Task: estimate the DFT (LDA) result for CrP in P63/mmc.
Answer: DOS within ~0.2 eV of EF 0.598 states/eV per atom and mean magnitude of the group velocity on the Fermi surface 3.596 10⁵ m/s

Task: estimate the DFT (r2SCAN) result for SnOsMn in No. 194.
Answer: DOS within ~0.2 eV of EF 0.533 states/eV per atom, electron spin polarization in an energy window around EF 33.47 % and maximum local spin moment 3.743 μB

Task: estimate the DFT (r2SCAN) result for SrCd2Si2 in P-3m1.
Answer: DOS within ~0.2 eV of EF 0.621 states/eV per atom

Task: estimate the DFT-PBE result for TiVSi4 in Amm2 (+3.6% biaxial strain in the (001) plane, other dimensions held).
Answer: DOS within ~0.2 eV of EF 0.554 states/eV per atom

Q: What does DFT-PBE give for TaTiBa2O6 in No. 123 ((110)-plane biaxial strain: -1%)?
A: The DOS within ~0.2 eV of EF is 0.248 states/eV per atom, the energy relative to the unstrained structure is 2.932 meV atom⁻¹ and the average in-plane stress (tensile positive) is -3.462 GPa.

Task: estimate the DFT (r2SCAN) result for W2NbSi6 in No. 21.
Answer: DOS within ~0.2 eV of EF 0.226 states/eV per atom

Task: estimate the r2SCAN+SOC result for Rh2TiZn in No. 225 (remark: doubtful).
Answer: DOS within ~0.2 eV of EF 0.130 states/eV per atom

Task: estimate the DFT-PBEsol result for SnGeSi in No. 44 (+3% axial strain along [100] at fixed cross-section) (remark: doubtful).
Answer: DOS within ~0.2 eV of EF 0.066 states/eV per atom

Q: What does DFT-PBEsol give for NiCoSi2 in No. 4?
A: The DOS within ~0.2 eV of EF is 0.402 states/eV per atom.

Q: What does RPBE give for ScAl2 in Fd-3m (on the lattice of DyAl2)?
A: The DOS within ~0.2 eV of EF is 0.623 states/eV per atom.

Q: What does DFT (LDA) give for Ta2TiCN2 in Pm?
A: The DOS within ~0.2 eV of EF is 0.392 states/eV per atom.

Q: What does PBE+D3 give for CuLiAsCl in No. 59 (constrained to the LiAgAsCl lattice)?
A: The DOS within ~0.2 eV of EF is 0.256 states/eV per atom.